revPBE gives AlB2-type CrB2 (space group P6/mmm) a formation energy from the elements of -0.3 eV atom⁻¹. As measured, it has a formation enthalpy of -31 kcal/mol (C32, hexagonal). HSE06 predicts that PdI2O6 (space group Pbca) has a formation energy from the elements of -0.2 eV atom⁻¹. LAK gives chalcopyrite AlCuTe2 a formation energy from the elements of -0.4 eV atom⁻¹. MS2 predicts that NbIr (space group P4/mmm) has a formation energy from the elements of -0.5 eV atom⁻¹. B3LYP gives InBr3 (space group C2/m) (remark: it relaxed far from the starting structure) a formation energy from the elements of -1.0 eV atom⁻¹. Measurements on InBr3 (C2/m) find a formation enthalpy of -97.2 kcal/mol (298 K). BEEF-vdW gives sodalite-type WAl6Ca4O16 (space group I-43m) a formation energy from the elements of -3.0 eV atom⁻¹. HSE06 predicts that AlB2-type TiB2 (space group P6/mmm) has a formation energy from the elements of -1.1 eV atom⁻¹. In the lab, it shows a formation enthalpy of -77.4 kcal/mol (298 K, oxygen bomb calorimetry). LDA gives tetragonal MoBaO4 a formation energy from the elements of -2.8 eV atom⁻¹. Experiment gives it a formation enthalpy of -368.5 kcal/mol (298 K). r²SCANh gives spinel Sn3N4 (space group Fd-3m) a formation energy from the elements of 0.1 eV atom⁻¹. revPBE predicts that BiTlS2 (space group R-3m) has a formation energy from the elements of -0.4 eV atom⁻¹. B3LYP gives wurtzite CdS (space group P6_3mc) a formation energy from the elements of -0.8 eV atom⁻¹. Experimentally, it has a formation enthalpy of -161.9 kJ/mol (greenockite, 298.15 K). BLYP gives AgAuTe4 (space group P2/c) a formation energy from the elements of -0.1 eV atom⁻¹.